First-principles data

Ge(SeO3)2 [Pa-3] / r2SCAN+rVV10 / enthalpy of formation -1.2 eV/atom
SnTe [Ama2] / r2SCAN+rVV10 / ρ_calc 6.37 g/cm^3 / energy relative to competing phases 22 meV atom⁻¹ / cohesive energy per atom 3.25 eV/atom; vs experiment: SnTe (Fm-3m): cohesive energy 568 kJ/mol (heats of formation); SnTe (rock salt, Fm-3m): density 6410 kg/m³ (300 K)
Bi3Sb2Br2 [R-3m] / r2SCAN+D4 (remark: the magnetic order is undecided) / highest magnetic moment on any atom 0.08 Bohr magnetons / J_s 0.02 T / Fermi-level spin polarization magnitude 23 % / min(E_non-FM) − E_FM 1 meV per magnetic atom
NaGe [I41/a], (120) surface / r2SCAN meta-GGA / surface energy γ 0.4 J/m^2
Mn8Pt7B [I4/mmm] / r2SCAN meta-GGA / cell volume per atom 14 Å^3/atom
antiperovskite La3InO [Pm-3m], (111) surface / r2SCAN meta-GGA / vacuum work function 3.1 eV
Ba2Si (111) surface [Fm-3m] / the study of adsorption in HSE06 (starting from r2SCAN's structures) / DFT-HSE06 adsorption energy of atomic sulfur -2.42 eV
Co15V(TeO3)8F16 [P1] / r2SCAN+U / enthalpy of formation -1.7 eV/atom
IrPtSn4 [P4/mmm] / r2SCAN meta-GGA / cell volume per atom 22 Å^3/atom
HgCl2 [P42/mnm] / an optimally tuned hybrid (PBE-based, with a spin-orbit correction) / min. direct gap minus E_g (optimally tuned hybrid DFT) 0.70 eV
RbZn3GaS5 [C2/c], P replacing S / the study of a defect (r2SCAN, against HSE06's band edges, with one trapped carrier's self-interaction removed) / ΔH_f of the defect at E_F = E_VBM + E_g/2 in its most favorable growth limit 1.09 eV
HgSnSe [Cmme] / r2SCAN+rVV10 / enthalpy of formation -0.3 eV/atom
InNbO3 [R3m] / r2SCAN meta-GGA / theoretical bandgap energy 0.8 eV
In5Ta8N10 [P4/n] / r2SCAN meta-GGA / cell volume per atom 15 Å^3/atom
TiGeO4 [Cmcm] / r2SCAN meta-GGA / bulk modulus K 107 GPa
GeSi4Cl2 (10-10) surface [P-3m1] / r2SCAN+D4 / surface energy γ 0.9 J/m^2